Computed values

PBE run on lanthanum hexaboride (Pm-3m) finished: electronic density of states near the Fermi level (within about 0.2 eV) = 0.119 states/eV per atom
PBE run on HfNbCN (P3m1) (remark: doubtful: it includes the strain energy of another functional's geometry) finished: E_f = -1.1 eV per atom
PW91 run on Li2IrIn (F-43m) finished: electronic density of states near the Fermi level (within about 0.4 eV) = 0.317 states/eV per atom
PBEsol run on AuInSn2 (P4mm) finished: electronic density of states near the Fermi level (within about 0.4 eV) = 0.455 states/eV per atom
rSCAN run on α-quartz GeO2 (P3221) finished: CBM effective mass = 0.41 m_0
LDA run on boron nitride (Fmm2), ultrathin sheet, 2 layers finished: cleavage energy = 0.2 J m-2
PBEsol run on TaZrCu (I4mm), neutral Zr antisite on the Cu site, 27-atom cell finished: electronic density of states near the Fermi level (within about 0.4 eV) = 0.915 states/eV per atom
PBE+D3(BJ) run on 2H epsilon-gallium monoselenide, neutral Se interstitial, 32-atom cell finished: largest displacement magnitude among host-lattice atoms = 0.921 angstrom
HSE06@PBE run on antifluorite disodium selenide, (110)-oriented surface, 19.3 Å film finished: calculated smallest valence-to-conduction band gap at the same k-point = 2.916 eV
revPBE+D3(BJ) run on SrSiN2 (Cmce) finished: CBM effective mass = 0.44 m_0
CHGNet 0.3.0+D3(BJ) (machine-learned potential) run on Zn2SSe (R3m), (11-20)-oriented surface, 7.9 Å film finished: surface energy γ = 0.5 J m-2
PBEsol+D3 run on Mg3ZnS4 (R-3m), (11-20)-oriented surface, 3.6 Å film (remark: doubtful: it includes the strain energy of another functional's geometry) finished: surface energy γ = 0.8 J m-2